Computed values

[HSEsol] Mg4Cu5Zn [P4/mmm]: density of electronic states g(E) within roughly 0.2 eV on either side of the Fermi level = 0.228 states/eV per atom
[r2SCAN] NiAu4Cu5 [P4/mmm], (110) surface, 4.1 Å film: density of electronic states g(E) within roughly 0.2 eV on either side of the Fermi level = 0.556 states/eV per atom
[r2SCAN] CoNi4 [R-3m]: density of electronic states g(E) within roughly 0.2 eV on either side of the Fermi level = 1.125 states/eV per atom, spin polarisation in the vicinity of the Fermi level = -75.48 %, maximum spin magnetic moment on a single atom = 1.956 μ_B
[LDA] TiRh3 [Pm-3m], (111) surface, 8.8 Å film: density of electronic states g(E) within roughly 0.2 eV on either side of the Fermi level = 1.038 states/eV per atom